Computed values

Formula	Space group	Functional	Result
C5H4MnN2O5	No. 4	r2SCAN+rVV10	average spin moment m_s per Mn site including the moments it induces 5 μB
CrTiO4	No. 13	r2SCAN+U	elastic stiffness constant C46 0.1 GPa
RbLiPu2Br8	No. 10	r2SCAN+rVV10	m*_DOS (electrons) 7.5 m₀; electron effective density of states (Nc) at room temperature 5.2e+20 cm^-3; energy distance to the next-lowest conduction band with the same spin orientation 0.12 eV; separation between the spin-up and spin-down conduction band minima 1.67 eV; effective hole mass for density of states calculations 22 m₀; valence-band effective DOS at room temperature 2.7e+21 cm^-3
C19H31ClN2O	No. 1	r2SCAN+rVV10 shifted to the HSE06 gap	threshold energy for direct absorption of 1 per micrometer 5.78 eV; computed onset energy in excess of the band gap E_g 0.08 eV; threshold energy for direct absorption of 10 per micrometer 6.06 eV; direct optical absorption coefficient α at λ = 589 nm 0.00 per μm; ideal solar cell efficiency η (thickness L = 0.5 μm, direct absorption) 0.0 %
Ba3Ca2Bi4	No. 12	r2SCAN+rVV10	average volume per atom 40.0 A^3/atom
La3AgIn3Ge2	No. 189	r2SCAN meta-GGA	density of states at the Fermi energy 0.56 per eV per atom
lanthanum monosilicate	No. 14	r2SCAN meta-GGA	Si-site V_zz -2.21 ×10²¹ V/m²; asymmetry parameter η of the Si EFG tensor 0.88
LiCeCuCl6	No. 2	r2SCAN meta-GGA	average volume per atom 24.4 A^3/atom